Relaxed structures from a DFT study of Sn at the coincidence interface of Mo(110) with bcc Ta(110)

They can include metastable forms and reference structures, such as a clean host or a free molecule. Learned potentials proposed many of the starting structures, and made any amorphous part.

A slab (Mo55SnTa32), relaxed in r2SCAN with the first 17 atoms held:
88
Lattice="8.1857 0 0 -2.7286 7.7175 0 0 0 35.09" pbc="T T F"
Ta 0.708 0.125 13.314
Ta 3.364 1.287 13.292
Ta 6.138 2.074 13.314
Ta 0.764 3.126 13.301
Ta 3.575 4.18 13.314
Ta 6.35 4.964 13.292
Ta 0.819 6.128 13.314
Ta 3.491 6.987 13.344
Mo 4.412 0.63 15.666
Mo 1.676 0.697 15.743
Mo 7.089 0.718 15.71
Mo 3.439 3.192 15.743
Mo 6.141 3.328 15.743
Mo -0.281 5.822 15.743
Mo 2.494 5.797 15.71
Mo 5.173 5.881 15.666
Mo 0.693 3.268 15.888
Sn 0.773 3.113 4.306
Ta 4.882 0.211 6.479
Ta 7.608 1.211 6.467
Ta 2.203 2.11 6.517
Ta 4.867 3.118 6.494
Ta -0.656 4.131 6.511
Ta 2.122 5.022 6.469
Ta 4.846 6.024 6.476
Ta -0.597 6.979 6.495
Ta 0.756 0.21 8.703
Ta 3.505 1.185 8.72
Ta 6.219 2.135 8.702
Ta 0.771 3.119 8.707
Ta 3.509 4.102 8.706
Ta 6.223 5.052 8.714
Ta 0.786 6.028 8.705
Ta 3.5 6.977 8.689
Ta 4.857 0.231 11.01
Ta 7.584 1.184 11.011
Ta 2.12 2.164 11.029
Ta 4.868 3.119 11.014
Ta -0.58 4.074 11.016
Ta 2.135 5.058 11.02
Ta 4.869 6.01 11.006
Ta -0.597 6.975 11.013
Mo 2.558 1.948 17.946
Mo 3.431 7.12 17.946
Mo -0.21 1.977 17.963
Mo 5.264 1.973 17.959
Mo 1.609 4.548 17.959
Mo -1.163 4.579 17.957
Mo 4.326 4.554 17.971
Mo -2.037 7.134 17.966
Mo 0.71 7.108 17.963
Mo 1.605 0.684 20.171
Mo 4.338 0.69 20.182
Mo 7.067 0.691 20.184
Mo 0.707 3.258 20.177
Mo 3.433 3.269 20.171
Mo 6.157 3.261 20.177
Mo -0.208 5.836 20.174
Mo 2.519 5.836 20.184
Mo 5.242 5.838 20.184
Mo -0.215 1.977 22.408
Mo 2.521 1.974 22.436
Mo 5.249 1.973 22.407
Mo -1.119 4.549 22.411
Mo 4.336 4.544 22.403
Mo 1.605 4.553 22.408
Mo -2.025 7.124 22.403
Mo 0.704 7.12 22.406
Mo 3.428 7.121 22.41
Mo 1.624 0.71 24.625
Mo 7.075 0.702 24.648
Mo 3.415 3.241 24.625
Mo 6.149 3.253 24.647
Mo -0.204 5.847 24.648
Mo 2.511 5.821 24.648
Mo 5.246 5.836 24.624
Mo 4.362 0.674 24.66
Mo 0.677 3.278 24.66
Mo 2.521 1.974 26.721
Mo 5.279 1.949 26.802
Mo -0.243 2.004 26.797
Mo 4.336 4.544 26.803
Mo 1.575 4.57 26.798
Mo -2.029 7.127 26.804
Mo 0.733 7.1 26.802
Mo -1.139 4.564 26.89
Mo 3.447 7.107 26.893
Mo 5.244 5.836 28.59

A slab (Mo54SnTa32), relaxed in r2SCAN with the first 17 atoms held:
87
Lattice="8.1857 0 0 -2.7286 7.7175 0 0 0 35.09" pbc="T T F"
Ta 0.708 0.125 13.314
Ta 3.364 1.287 13.292
Ta 6.138 2.074 13.314
Ta 0.764 3.126 13.301
Ta 3.575 4.18 13.314
Ta 6.35 4.964 13.292
Ta 0.819 6.128 13.314
Ta 3.491 6.987 13.344
Mo 4.412 0.63 15.666
Mo 1.676 0.697 15.743
Mo 7.089 0.718 15.71
Mo 3.439 3.192 15.743
Mo 6.141 3.328 15.743
Mo -0.281 5.822 15.743
Mo 2.494 5.797 15.71
Mo 5.173 5.881 15.666
Mo 0.693 3.268 15.888
Sn 6.217 5.028 4.302
Ta 4.858 0.22 6.482
Ta 7.59 1.195 6.502
Ta 2.152 2.135 6.486
Ta 4.88 3.132 6.468
Ta -0.534 4.043 6.51
Ta 2.136 5.037 6.503
Ta 4.797 6.06 6.503
Ta -0.609 6.947 6.468
Ta 0.771 0.223 8.704
Ta 3.491 1.191 8.694
Ta 6.216 2.136 8.707
Ta 0.782 3.109 8.723
Ta 3.499 4.08 8.706
Ta 6.234 5.042 8.694
Ta 0.783 6.026 8.709
Ta 3.488 6.984 8.711
Ta 4.843 0.239 11.008
Ta 7.58 1.18 11.014
Ta 2.128 2.157 11.026
Ta 4.87 3.123 11.015
Ta -0.584 4.076 11.018
Ta 2.138 5.061 11.023
Ta 4.877 6.004 11.004
Ta -0.599 6.969 11.015
Mo 2.557 1.948 17.95
Mo 3.429 7.12 17.941
Mo -0.21 1.975 17.964
Mo 5.262 1.973 17.96
Mo 1.61 4.548 17.96
Mo -1.162 4.577 17.954
Mo 4.326 4.554 17.969
Mo -2.039 7.132 17.963
Mo 0.708 7.108 17.964
Mo 1.608 0.688 20.173
Mo 4.342 0.687 20.177
Mo 7.066 0.691 20.184
Mo 0.7 3.262 20.172
Mo 3.429 3.264 20.173
Mo 6.156 3.26 20.176
Mo -0.208 5.837 20.174
Mo 2.518 5.835 20.184
Mo 5.241 5.838 20.179
Mo -0.212 1.973 22.412
Mo 2.519 1.974 22.409
Mo 5.245 1.976 22.41
Mo -1.12 4.549 22.41
Mo 4.339 4.548 22.41
Mo 1.61 4.55 22.412
Mo -2.029 7.119 22.41
Mo 0.698 7.122 22.41
Mo 3.428 7.121 22.41
Mo 1.61 0.689 24.651
Mo 4.338 0.688 24.652
Mo 7.067 0.691 24.652
Mo 0.699 3.262 24.653
Mo 3.428 3.261 24.651
Mo 6.156 3.263 24.651
Mo -0.212 5.835 24.652
Mo 2.517 5.832 24.652
Mo 5.246 5.835 24.653
Mo -0.21 1.976 26.768
Mo 2.522 1.973 26.772
Mo 5.246 1.976 26.773
Mo 1.608 4.547 26.769
Mo 4.338 4.547 26.773
Mo -1.124 4.55 26.772
Mo -2.029 7.12 26.774
Mo 0.699 7.12 26.773
Mo 3.428 7.12 26.773
